When a neutral Ar interstitial in RbHgBiBr6 (space group P312) (27-atom cell) is calculated with GGA-PBEsol, the maximum atomic displacement in the host lattice is 0.953 Å. We ran HSE06 on a substitutional bismuth impurity at the zinc site (Bi_Zn) in Tl₂ZnSnSe₄ (space group I4̄2m, tetragonal) (on 1 of 4 sublattice sites) (remark: doubtful: it includes the strain energy of another functional's geometry) and found that its substitution energy E_sub is 2.30 eV.